crystal  functional  remark  thermochemical threshold energy at 0 K [eV]
gas-phase dissociative electron attachment e⁻ + Co(EtCp)H → Co(EtCp)⁻ + H  CCSD(T)//ωB97X-D3(BJ)  not checked against measurements  2.15